First-principles data

Au2HgSiSe4 (space group Pmn21) by DFT (r2SCAN) => electron effective mass 0.41 m_e
SnH3BrClF (space group Pnma) by DFT-LDA (remark: doubtful) => electron effective mass 2.10 m_e
ZnSe (space group R3m), +0.5% biaxial strain in the (0001) plane by DFT (r2SCAN) => electron effective mass 0.13 m_e [lab value: unstrained ZnSe (F-43m): electron mass 0.16 m_e (zone-centre band edge, estimated for 0 K)]
lanthanum molybdenum oxide (La2MoO6) (space group I-42m) by WC (remark: doubtful) => electron effective mass 2.13 m_e
BaGa2P2O7 (space group R32), on the lattice of BaGa2B2O7 by DFT (r2SCAN) (remark: doubtful: a control may not isolate what it is meant to, or may not be quite as described) => electron effective mass 2.30 m_e
carbon dioxide (CO2) (space group R-3c), at 2 GPa by HSE06+D3 => electron effective mass 0.70 m_e
CSe2 (space group Pbcn), at 6 GPa by r²SCAN+D3(BJ) => electron effective mass 0.58 m_e
C9H4Cl3IO (space group P-1) by N12 => electron effective mass 2.65 m_e
gamma-MgH2 (space group Pbcn), +0.8% uniaxial strain along [010] by DFT (PBEsol) => electron effective mass 0.51 m_e
tetraiodomethane (CI4) (space group Fdd2) by GLLB-SC => electron effective mass 0.56 m_e
Pb2SeBr2 (space group R-3m), -2.4% uniaxial strain along [1-100] by DFT-LDA => electron effective mass 0.26 m_e
Al4GaP5 (space group I-4) by PBEsol+D3 (remark: doubtful) => electron effective mass 0.32 m_e